Computed values

When TiZr$_6$As$_2$ (space group P$\bar{6}$2m, No. 189) is calculated with r2SCAN meta-GGA, the volume is 20.5 Å³ per atom.
When GaRh$_4$Ge$_3$ (space group R3, No. 146) is calculated with r2SCAN meta-GGA, the volume is 14.3 Å³ per atom.
We ran r2SCAN+rVV10 on PdUS4 (space group P2/m, no. 10) and found that its volume is 21.8 Å³ per atom.
When VCrO$_3$ (space group R$\bar{3}$, No. 148) is calculated with r2SCAN+U, the volume is 9.9 Å³ per atom.
When TlInBi (space group P-6m2) is calculated with r2SCAN+rVV10, the volume is 29.3 Å³ per atom.
When CaLa5Zn3 (space group P63/mcm) is calculated with r2SCAN meta-GGA, the volume is 29.3 Å³ per atom.
When Ga2CrSbO8 (space group Cmmm) is calculated with r2SCAN+U, the volume is 10.2 Å³ per atom.
We ran r2SCAN meta-GGA on Pt$_2$BaGe$_2$ (space group Cmcm, No. 63) and found that its volume is 23.1 Å³ per atom.